## O_Al in Al3Sc(111) (Al/Sc-terminated, site depth 4.9 Å), O relaxes off the site
RPBE on rescaled rev-vdW-DF2 geometries results
remark: the same calculation in rev-vdW-DF2 missed its lab check on pure metals
substitution energy ΔE_sub (O reservoir: H2O gas minus H2, Al reservoir: solid Al): 0.80 eV

## H loss from SiH4* to give SiH3* and H* on the Si-terminated (210) facet of TiSi (axis convention b < c < a)
harmonic transition-state theory on optB88-vdW//rev-vdW-DF2 results
remark: the same calculation in rev-vdW-DF2 missed its lab check on barriers
log10 of the forward rate constant in s⁻¹ at 200 °C: 10.9
log10 of the forward rate constant in s⁻¹ at 300 °C: 11.4
log10 of the forward rate constant in s⁻¹ at 400 °C: 11.7
log10 of the reverse rate constant in s⁻¹ at 300 °C, per site at unit coverages: 10.9
log10 of the reactive sticking probability at 300 °C: 0.0

## hafnium silicate (I4_1/amd), phosphorus-on-silicon substitution (P_Si), charge -2, spin 1/2, about C1 symmetry, nucleus: P with 3 O at 1.66 to 1.80 Å and 1 Si at 2.44 Å, part of the defect and with the most spin
DD-PBE0 on HSE06 geometries results
remark: this charge is never the stable one
net spin within the atom's Voronoi cell: 0.515 electrons

## ZrO2:La (Pca2₁, 6.25% cation-site substitution, 1.56% of O sites vacant for charge balance), (001) film at -1% biaxial strain, one quasi-random Zr30La2O63 cell
r²SCAN results
remark: not checked against measurements
average clamped static dielectric constant: 26.1
static dielectric constant normal to the film at fixed strain: 29.4
ε∞ (mean): 4.99
static dielectric constant along the long a axis at fixed strain: 22.2
εb at fixed strain (static): 26.7
clamped static relative permittivity along the polar axis c: 29.4